r²SCAN run on Ca2NiTe4O10Cl2 (P-1), neutral tellurium vacancy defect (Vac_Te) (3-fold site), supercell of 38 atoms finished: M_tot per cell = 4 μB, largest atomic spin magnetic moment = 0.917 μB
SOGGA run on V15Co (Cmmm), neutral vanadium vacancy defect (Va_V) (site 3 of 7), 32-atom host supercell, Co-rich regime (remark: doubtful: it includes the strain energy of another functional's geometry) finished: formation energy E_f = 2.5 eV
PBEsol run on Pt4Pd3Ni (C2/m), neutral palladium vacancy defect (Vac_Pd) (next to 2 Ni, 2 Pd and 8 Pt), supercell of 32 atoms finished: near-Fermi-level density of states (DOS, window half-width ≈ 0.4 eV) = 1.492 states/eV per atom, electron spin polarization in an energy window around E_F = -15.44 %, M_tot per cell = 6.501 μB, largest atomic spin magnetic moment = 0.792 μB
BLYP run on Ga4NP2Sb (P3m1), (11-20) surface, 7.6 Å film finished: ionisation energy = 4.5 eV
HSE06+D3(BJ) run on 2H-NbTe2 (P63/mmc) finished: near-Fermi-level density of states (DOS, window half-width ≈ 0.2 eV) = 0.756 states/eV per atom
rVV10 run on Sn2HfSiO6 (R3) finished: cell volume per atom = 16 Å³/atom
r2SCAN+D3(BJ)+SOC run on BaCu2Si (Pmmn) finished: near-Fermi-level density of states (DOS, window half-width ≈ 0.4 eV) = 0.376 states/eV per atom
r²SCAN run on Mn2NiAl3 (P4/mmm) finished: net magnetization = 0.9 μ_B/atom
optPBE-vdW run on YCo2BGe, film with its surfaces parallel to the (100) planes, thickness: approx. 7 Å, indexing: ordered cell, substitution: Pt for outermost Co finished: E_vac − E_F = 4.3 eV
BEEF-vdW run on Sr2Ag2Zn (C2/m) finished: near-Fermi-level density of states (DOS, window half-width ≈ 0.4 eV) = 0.557 states/eV per atom
MS2 run on ordered Ge0.125Si0.875 (R-3m), arsenic at the silicon position (As_Si) (next to 6 Si), 1/28 substitution finished: near-Fermi-level density of states (DOS, window half-width ≈ 0.4 eV) = 0.435 states/eV per atom
OFR2 run on HfZrC (P3m1), nitrogen at the carbon position (N_C), 1/9 substitution finished: near-Fermi-level density of states (DOS, window half-width ≈ 0.4 eV) = 0.752 states/eV per atom
LDA run on ordered Hf1.5Ti0.5N (Amm2), neutral hafnium vacancy defect (Vac_Hf) (site 1 of 2), supercell of 24 atoms finished: near-Fermi-level density of states (DOS, window half-width ≈ 0.4 eV) = 0.570 states/eV per atom
r2SCAN+SOC run on TaNbMoP3 (Cm) finished: near-Fermi-level density of states (DOS, window half-width ≈ 0.2 eV) = 0.376 states/eV per atom
PBEsol run on Ni2Si, film with its surfaces parallel to the (100) planes, t ≈ 8 Å, outermost Ni atoms replaced with Pd finished: E_vac − E_F = 4.9 eV
r2SCAN+D3(BJ) run on Zr3SSe5 (P3m1), yttrium at the zirconium position (Y_Zr) (site 1 of 3), 1/12 substitution finished: unit-cell parameter a = 3.793 angstrom, unit-cell edge length c = 18.06 angstrom, mean dopant-site bond length (CN = 6) = 2.745 angstrom, change in average atomic volume = -0.215 %
PBEsol run on Nb6Fe7 (R-3m), hafnium at the niobium position (Hf_Nb) (8-fold site), doped with 16.7% hafnium finished: near-Fermi-level density of states (DOS, window half-width ≈ 0.4 eV) = 1.157 states/eV per atom, electron spin polarization in an energy window around E_F = -4.31 %, M_tot per cell = 7.569 μB, largest atomic spin magnetic moment = 1.468 μB
PBEsol run on HfNbC (Cm) finished: mean interatomic distance between niobium and its 3 nearest neighbouring atoms = 2.187 angstrom, mean interatomic distance between hafnium and its 3 nearest neighbouring atoms = 2.254 angstrom
HSE06 run on Zr3Co8Ni (Cm), neutral zirconium-on-cobalt antisite (Zr_Co) (site 1 of 4), supercell of 36 atoms finished: near-Fermi-level density of states (DOS, window half-width ≈ 0.4 eV) = 0.392 states/eV per atom, electron spin polarization in an energy window around E_F = 12.46 %, M_tot per cell = 33.06 μB, largest atomic spin magnetic moment = 1.942 μB
MACE-MPA-0 (machine-learned potential) run on MnIrCoPb (Imm2) finished: modulus of rigidity (Hill average) = 38.01 GPa, aggregate Young's modulus Y (VRH) = 106.4 GPa, elastic stiffness coefficient c11 = 195.7 GPa, elastic stiffness coefficient c12 = 167.8 GPa, elastic stiffness coefficient c44 = 72.38 GPa, Poisson's ratio (Hill) = 0.400
r2SCAN+D3(BJ)-ATM run on IrSnSe4 (C2/m), 2D sheet, 2L finished: E_vac − E_F = 6.0 eV
mTASK run on In3Al2As4Sb(0 1 0) surface (Imm2), 8.5 Å thick film finished: ionisation energy = 4.8 eV
HSE12 run on CdZnO2 (Cmc21), (110) surface, 9.1 Å film (remark: doubtful: it includes the strain energy of another functional's geometry) finished: surface formation energy = 0.8 J/m2
HSE06 run on Ni2GaGe2(0 1 0) surface (Pmmn), 8.2 Å thick film finished: calculated band gap = 0.0 eV
HSE06 run on Pt2Pd4In (C2/m) (remark: doubtful: it includes the strain energy of another functional's geometry) finished: ΔH_f = -0.4 eV atom⁻¹
PET-OMAD-S (machine-learned potential) run on MoAl4 (Cm), Sn substituting for Mo (10-fold site), 1 in 6 finished: substitution energy E_sub = 2.8 eV
r²SCAN run on ZrPt6Al (P4/mmm), neutral platinum vacancy defect (Vac_Pt) (next to 4 Al and 8 Pt), 32 atoms per supercell, pure elements as reference finished: formation energy E_f = 1.5 eV
r²SCAN run on Sc4RhInGa2 (R-3m), (11-20) surface, 4.7 Å film finished: near-Fermi-level density of states (DOS, window half-width ≈ 0.2 eV) = 0.892 states/eV per atom
HLE16 run on Ag4BC23F20 (Imm2) finished: largest atomic spin magnetic moment = 0.246 μB
r²SCAN run on Sc2CoGa (P4/mmm), neutral Sc-on-Co antisite, 32-atom cell, from the pure elements finished: formation energy E_f = 2.0 eV
HSE06 run on ordered K0.5Li0.5Br(0 1 0) surface (Cmcm), 14.5 Å thick film finished: ionisation energy = 7.4 eV
PBEsol run on MgHf4Zr5 (P4/mmm) (remark: without LO-TO splitting) finished: highest Γ-point phonon frequency = 226 cm^-1